First-principles data

* Ga₂SbAs [Pmn2₁, no. 31]: PET-OMat-S (machine-learned potential) energy relative to the P3m1 ordering -9.083 meV atom⁻¹
* Al₂VTi₃N₂ [P6̄m2, no. 187]: rSCAN (remark: doubtful: it includes the strain energy of another functional's geometry) energy relative to the P3m1 ordering 0.020 meV atom⁻¹
* TiZr₃Sb₄ [P6̄m2, no. 187], P6̄m2-type order, 0% pairs of dissimilar atoms: DFT-HSE06 (remark: doubtful: it includes the strain energy of another functional's geometry) energy relative to the P3m1 ordering 0.789 meV atom⁻¹
* Mg₂SeTe [Pmn2₁, no. 31], Pm-type order, 50% pairs of dissimilar atoms: MACE-MPA-0 (machine-learned potential) (remark: doubtful: a label or description may not fit the structure that was computed) energy relative to the P3m1 ordering -7.999 meV atom⁻¹
* VTi₃C₂P₂ [P6̄m2, no. 187], P6̄m2-type order, 15% pairs of dissimilar atoms: TM (remark: doubtful: it includes the strain energy of another functional's geometry) energy relative to the P3m1 ordering 4.503 meV atom⁻¹
* Pb₂Zr₃HfAs₂ [P6̄m2, no. 187]: mBEEF (remark: doubtful: it includes the strain energy of another functional's geometry) energy relative to the P3m1 ordering -0.052 meV atom⁻¹
* CdHgMg₂Se₄ [P3, no. 143]: PBEsol+D3(BJ) (remark: doubtful: it includes the strain energy of another functional's geometry) energy relative to the P3m1 ordering 0.246 meV atom⁻¹
* Pb₅Se₄Te [P3̄m1, no. 164]: DFT-r2SCAN (remark: doubtful: it includes the strain energy of another functional's geometry) energy relative to the P3m1 ordering -3.738 meV atom⁻¹